Computed values

| Formula | Case | Theory | Mean Si–O distance (defect Si to 3 O neighbours) [angstrom] | net spin magnetic moment [μB] |
|---|---|---|---|---|
| m-hafnium oxide | Si dopant on a Hf site adjacent to a Ta dopant on a Hf site (Si_Hf–Ta_Hf), charge +1, C1 symmetry | DFT-r2SCAN | 1.665 | 0 |